Simulation summary

We ran PBE on a $\mathrm{N_{O}}$ center in Cu$_2$O (copper(I) oxide) (Pn-3m, cubic) (1 in 8) and found that its lattice parameter a is 4.290 Å, its average bond length at the dopant site (4 nearest neighbors) is 1.814 Å and its relative change in volume per atom is -0.605 %.